{"compound": "LiIn₅Te₈", "space_group": "C2", "method": "DFT (PBEsol)", "calculated density [g/cm³]": 5.575, "average distance from each atom to its closest neighbor [Å]": 2.771, "a-axis lattice constant [Å]": 8.766, "lattice parameter b [Å]": 12.38, "length of lattice vector c [Å]": 8.795, "β (conventional cell) [degrees]": 90.31}
{"compound": "α-Ga₂O₃", "measured": "density = 6480 kg/m³ (α), a = 4.982, c = 13.433 Å (α (corundum))", "method": "DFT (PBEsol)", "calculated density [g/cm³]": 6.412, "average distance from each atom to its closest neighbor [Å]": 1.931, "a-axis lattice constant [Å]": 5.000, "length of lattice vector c [Å]": 13.45, "mean bond length between the Ga site and its 6 nearest neighbours [Å]": 2.004}
{"compound": "Mg2MnRhNi4C2", "space_group": "I4/mmm", "method": "DFT (PBEsol)", "remark": "not the ground state", "calculated density [g/cm³]": 6.904, "average distance from each atom to its closest neighbor [Å]": 2.057, "a-axis lattice constant [Å]": 5.387, "length of lattice vector c [Å]": 7.712, "mean bond length between the Mn site and its 2 nearest neighbours [Å]": 1.853}
{"compound": "ordered BaZr₀.₅Ti₀.₅O₃", "space_group": "Fm-3m", "system": "ε_[001] = +1%, uniaxial", "method": "DFT-LDA", "calculated density [g/cm³]": 6.375, "average distance from each atom to its closest neighbor [Å]": 2.152, "minimum first-shell distance around Zr [Å]": 2.078, "first-shell Zr bond distance (max.) [Å]": 2.098, "mean lateral strain ε_lat [%]": -0.220}